DFT results

Calculations on the recoil ejection of SiHCl2 from the surface of Si₀.₅Ge₀.₅(100)(2×1) with one H at each end of every dimer, after taking up 4.9 × 10¹⁴ HCl/cm² (kick along the outward normal to the group SiHCl2 as a whole, which has 1 Si-Ge bond to the surface and whose Si lies 2.42 Å below the highest atom, 1.22 nm² cell at 0 K) with HSE06 on r²SCAN geometries (remark: not checked against measurements) yield a neutral SiHCl₂ removal energy at frozen geometry of 2.31 eV. Calculations on the recoil ejection of Hf(OH) from the surface of amorphous HfO₂ with 6.7 OH per nm² (kick along the outward normal to the group Hf(OH) as a whole, which has 5 Hf-O bonds to the surface and whose Hf lies 3.64 Å below the highest atom, 1.19 nm² cell at 0 K) with RPBE on r²SCAN geometries (remark: not checked against measurements; a learned potential made the glass) yield a neutral Hf(OH) removal energy at frozen geometry of 17.47 eV. With PBEsol on r²SCAN geometries, we obtain for the recoil ejection of Mo from the surface of F/Mo(110) at a coverage of 4.8 atoms/nm² (kick along the outward normal to the Mo atom, which has 10 Mo-Mo and 2 Mo-F bonds to the surface and lies 1.37 Å below the highest atom, 0.84 nm² cell at 0 K) (remark: the same calculation in r2SCAN missed its lab check on differences between elements' cohesive energies) an unrelaxed binding energy of Mo (cost of removal as a neutral atom, all atoms fixed) of 8.66 eV. Calculations on the recoil ejection of F from the surface of initially bare amorphous InGaZnO₄, then with 1.7 HF per nm² added (kick along the outward normal to the F atom, which has 1 F-Ga bond to the surface and lies 0.36 Å below the highest atom, 1.16 nm² cell at 0 K) with HSE06 on r²SCAN geometries (remark: not checked against measurements; a learned potential made the glass) yield an unrelaxed binding energy of F (cost of removal as a neutral atom, all atoms fixed) of 5.59 eV.